DFT results

1. La$_{2}$BiAlO$_{6}$ (R$\bar{3}$): MACE-MPA-0 (machine-learned potential) bulk modulus 129 GPa
2. gold (Au), (111) surface plane, film 11.8 angstroms in thickness: r2SCAN+D3(BJ) DOS within ~0.2 eV of E$_{F}$ 0.288 states/eV per atom
3. TiMoS$_{3}$Te (P3m1), Fe$_{Ti}$ center, 1/4 substitution: rev-vdW-DF2 (remark: doubtful) unit-cell parameter a 3.267 Å, lattice parameter c 12.73 Å, mean dopant–neighbour distance over the 3 closest atoms 2.337 Å, atomic volume change ΔΩ/Ω$_{0}$ -2.355 %
4. alpha-PbO2-type tin dioxide (Pbcn), (100) surface plane, film 4.8 angstroms in thickness: GGA-PBEsol surface energy σ 1.7 J/m²
5. MgZn$_{5}$O$_{6}$ (R3), V$_{O}^{×}$ center (site 3 of 4), periodic cell with 24 atoms: GGA-PBEsol theoretical maximum bandgap in the neighbourhood of the Fermi energy 1.430 eV, theoretical HOMO-LUMO gap 1.430 eV
6. MgZn3O4 (Pm), neutral O vacancy (site 1 of 4), 32-atom cell: GGA-PBEsol average outward breathing displacement of the defect's nearest neighbours -0.214 Å, largest host-atom relaxation distance 0.250 Å
7. vanadium(III) oxychloride (VOCl) (Pmmn), 2D sheet, 1 layer thick: r2SCAN+rVV10 EA 5.5 eV
8. Sc3In2N5 (C2/m), (100) surface, 18.6 Å film: DFT-LDA EA 3.5 eV
9. YLuCl$_{6}$ (C2), 2D sheet, 2 layers thick: r2SCAN+D3(BJ)-ATM EA 3.2 eV
10. CdZnTe$_{2}$ (P3m1): PET-MAD-S 1.6 (machine-learned potential) average volume per atom 32 Å3/atom
11. MgSn$_{5}$O$_{6}$ (Pm): DFT-LDA m$_{h}$* (harmonic average over directions) 0.993 m_0
12. WMo3S2Se6 (P3m1), neutral Se vacancy (site 4 of 6), 36-atom cell, from the pure elements: PBE+D3(BJ) ΔE$_{f}$ 2.9 eV
13. AgAl$_{5}$ (C2/m), Sn$_{Al}$ center (next to 2 Ag and 10 Al), 1/30 substitution: r2SCAN meta-GGA DOS within ~0.4 eV of E$_{F}$ 0.342 states/eV per atom
14. Li$_{3}$LaCSe (P3m1), (11$\bar{2}$0) surface plane, film 10.1 angstroms in thickness: HSE06@PBE EA 1.7 eV
15. TiSnSe$_{4}$ (Pmn2$_{1}$), 2D sheet, 2 layers thick: r2SCAN meta-GGA DOS within ~0.2 eV of E$_{F}$ 0.211 states/eV per atom
16. indium monotelluride (InTe) (C2/m), (010) surface plane, film 8.9 angstroms in thickness: SevenNet-0 (machine-learned potential) surface energy σ 0.0 J/m²